compound; space group; case; theory; remark; result
Ba2CoReO6; Fm-3m; Fe substituting for Co, 1 in 4; r²SCAN+rVV10; "not the ground state; doubtful"; theoretical HOMO-LUMO gap 0.000 eV
In2Ga5P3Sb4; Cm; O substituting for P (next to 4 In), 1 in 9; DFT (PBEsol); -; theoretical HOMO-LUMO gap 0.000 eV
Ba2SrB2O6; C2/m; Ba_i⁰, simulation box of 33 atoms; DFT (PBEsol); -; theoretical HOMO-LUMO gap 1.910 eV
Pb5Sn3SSe7; Pm; Pb_Se⁰ (site 1 of 7), simulation box of 32 atoms; DFT (PBEsol); -; theoretical HOMO-LUMO gap 0.000 eV
Si6CGe5; P1; V_Ge⁰ (site 3 of 3), simulation box of 36 atoms; HSE06 hybrid DFT; -; theoretical HOMO-LUMO gap 0.028 eV
HgZnS2; Pna21; P_S (site 1 of 2), on 1 of 16 sublattice sites; HSE06 hybrid DFT; -; theoretical HOMO-LUMO gap 0.000 eV
CdHg3STe3; Amm2; Zn_Cd, on 1 of 4 sublattice sites; HSE06 hybrid DFT; -; theoretical HOMO-LUMO gap 0.131 eV
Rb2Ba3Cu2Sb2S10; P-1; Cl_S (next to 1 Sb), on 1 of 20 sublattice sites; HISS; -; "theoretical HOMO-LUMO gap 1.409 eV; net spin magnetic moment per cell 1 μ_B; maximum site-projected spin moment 0.402 μ_B"
hexagonal MoSi2; -; -; SG4; -; theoretical HOMO-LUMO gap 0.041 eV
ScAlO3 perovskite; -; Mn_Sc, on 1 of 8 sublattice sites; DSH; -; "theoretical HOMO-LUMO gap 4.434 eV; net spin magnetic moment per cell 4 μ_B; maximum site-projected spin moment 3.671 μ_B"
In3Al3P2Sb4; P1; -; optB88-vdW; -; theoretical HOMO-LUMO gap 0.027 eV
2H-WTe2; -; Se_W, 25% Se doping; vdW-DF-C09; -; theoretical HOMO-LUMO gap 0.000 eV
stannite Cu2HgGeS4; I-42m; B_Hg, on 1 of 4 sublattice sites; r2SCAN meta-GGA; -; theoretical HOMO-LUMO gap 0.000 eV
AgCu2BiF8; I422; V_F⁰, simulation box of 24 atoms; HSE06 hybrid DFT; -; "theoretical HOMO-LUMO gap 1.450 eV; net spin magnetic moment per cell 3 μ_B; maximum site-projected spin moment 0.827 μ_B"
wurtzite-stannite Cu2CdGeS4; -; Bi_Cd, on 1 of 4 sublattice sites; HISS; -; "theoretical HOMO-LUMO gap 1.218 eV; net spin magnetic moment per cell 1 μ_B; maximum site-projected spin moment 0.330 μ_B"
Ag2HgSnTe4; I-42m; V_Te⁰, simulation box of 32 atoms; DFT (PBEsol); -; theoretical HOMO-LUMO gap 0.000 eV
Mg3Cd3Se4Te2; P3m1; Mg_Se⁰ (site 2 of 4), simulation box of 48 atoms; HSE06 hybrid DFT; -; theoretical HOMO-LUMO gap 0.000 eV
TaPO5; P4/nmm; V_P⁰, simulation box of 28 atoms; DD-RSH-CAM; -; "theoretical HOMO-LUMO gap 2.462 eV; net spin magnetic moment per cell 5 μ_B"
HgZnSeTe; P-4m2; Cd_Zn (next to 4 Te), on 1 of 8 sublattice sites; DFT (PBEsol); -; theoretical HOMO-LUMO gap 0.000 eV
chalcopyrite AgAlS2; I-42d; Fe substituting for Ag, 1 in 8; HISS; -; "theoretical HOMO-LUMO gap 2.071 eV; net spin magnetic moment per cell 3 μ_B; maximum site-projected spin moment 2.788 μ_B"
In3GaAs4; P3m1; Ge_Ga, on 1 of 4 sublattice sites; HSE03; -; theoretical HOMO-LUMO gap 0.000 eV
Rb2CuAuCl6; I4/mmm; -; HSE06 hybrid DFT; doubtful; theoretical HOMO-LUMO gap 0.798 eV
Sn4SeTe3; P2/c; N substituting for Se, 1 in 4; DFT (PBEsol); -; theoretical HOMO-LUMO gap 0.000 eV
Cd2Hg2S3Se; Pm; -; BEEF-vdW; -; theoretical HOMO-LUMO gap 0.123 eV
MgH6Cu3O6Cl2; P-3m1; neutral O vacancy, 36-atom cell; HSE06 hybrid DFT; -; "theoretical HOMO-LUMO gap 1.843 eV; net spin magnetic moment per cell 4 μ_B; maximum site-projected spin moment 0.769 μ_B"
In4NAs3; P-4m2; P_N, on 1 of 4 sublattice sites; HSE06 hybrid DFT; -; theoretical HOMO-LUMO gap 0.000 eV
Na2Te3Mo3O16; C2; V_O⁰ (site 6 of 8), simulation box of 24 atoms; DD-RSH-CAM; -; "theoretical HOMO-LUMO gap 3.917 eV; net spin magnetic moment per cell 0.000 μ_B"
HfRh3B; Pm-3m; neutral B vacancy, 35-atom cell; r²SCAN+rVV10; -; theoretical HOMO-LUMO gap 0.000 eV
Ga6PAs2Sb3; Cm; Sb_i⁰, simulation box of 36 atoms; optB88-vdW; -; theoretical HOMO-LUMO gap 0.000 eV
V4O9N; P1; middle pair; HSE06+D3(BJ); -; theoretical HOMO-LUMO gap 1.561 eV
InGa5Sb6; P3m1; V_Ga⁰ (site 5 of 5), simulation box of 36 atoms; PBE0; -; "theoretical HOMO-LUMO gap 0.000 eV; net spin magnetic moment per cell 1 μ_B; maximum site-projected spin moment 0.180 μ_B"
ScCo; Pm-3m; Hf_Sc, on 1 of 16 sublattice sites; HSE06 hybrid DFT; doubtful: the moment doesn't fit the electron count, so bands are partly filled on this k-mesh; "theoretical HOMO-LUMO gap 0.000 eV; net spin magnetic moment per cell 4.751 μ_B; maximum site-projected spin moment 1.427 μ_B"